DFT-r2SCAN run on NbSn2Al3Ca3O14 in #150 finished: calculated band-gap energy = 3.7 eV
B3PW91 run on paraelectric barium aluminate, uniaxial strain ε = +2.4% along [0001] finished: calculated band-gap energy = 6.0 eV; vs measured: unstrained BaAl2O4 (P63): band gap = 5.8 eV (approximate)